Simulation summary

Mg4PdHg2 (R-3m) by GGA-PBEsol => lowest zone-centre optic mode frequency (negative when imaginary) 46.04 cm-1